| Formula | Symmetry | Case | Method | Remark | Result |
|---|---|---|---|---|---|
| Y6GaTe5 | C2/m, monoclinic | (010) facet, 12.8 Å thick film | HSE06 hybrid DFT | doubtful: it includes the strain energy of another functional's geometry | surface energy γ 0.66 J/m^2 |
| Mn2FeGa | Fm-3m, cubic | - | r2SCAN meta-GGA | - | mean density of states in a window of roughly ±0.2 eV centred on EF 0.577 states/eV per atom; average Fermi velocity 2.843 10⁵ m/s; electron spin polarization in an energy window around EF 20.25 %; maximum local spin moment 2.927 Bohr magnetons |
| SrRuIrGa2 | I-4m2, tetragonal | - | GGA-PBEsol | doubtful: the average over energy may be far from the value at the Fermi level itself, and can even change the other way | mean density of states in a window of roughly ±0.4 eV centred on EF 0.727 states/eV per atom |
| W3Si5C8 | Cm, monoclinic | neutral point defect Si_{C} (site 4 of 8), supercell of 32 atoms | optPBE-vdW | - | mean density of states in a window of roughly ±0.4 eV centred on EF 0.229 states/eV per atom |
| Rb2CoF4 | I4/mmm, tetragonal | - | BLYP | doubtful: it includes the strain energy of another functional's geometry | enthalpy of formation -2.52 eV/atom |
| InSb2S4F | - | As substituting for Sb (5-fold site) in a sheet, 1 in 8 | DFT-LDA | doubtful | electron affinity (EA) 4.46 eV |
| Cs2PbF6 | P-3m1, trigonal | (11-20) facet, 9.6 Å thick film | HSE06 hybrid DFT | - | calculated lowest direct band-gap energy E_dir 5.608 eV |
| SrNiH6 | R-3m | (11-20) surface, 11.6 Å film | HSEsol+SOC | - | electron affinity (EA) 3.39 eV |